Computed values

3-hexyne adsorbed on bare RuO2(110), adsorbed as the whole molecule, 0.85 per square nanometre by r²SCAN+rVV10 (remark: the slab's magnetism is unchecked; the slab's magnetism is probably much exaggerated) => d_min(C_ads-O_surf) 1.36 Å, maximum change in C–C bond length upon adsorption 0.178 Å